Crystal & Symmetry & Theory & Remark & Energy of mixing from BaCu2Te2 and BaCu2Se2 in the Pnma structure [meV/atom] \\
\hline
Ba$_{4}$Cu$_{8}$Te$_{5}$Se$_{3}$ & Pm & r2SCAN & doubtful: it includes the strain energy of another functional's geometry & 6.307 \\
Ba$_{4}$Cu$_{8}$TeSe$_{7}$ & Pm & HSE06 & doubtful: it includes the strain energy of another functional's geometry & 14.47 \\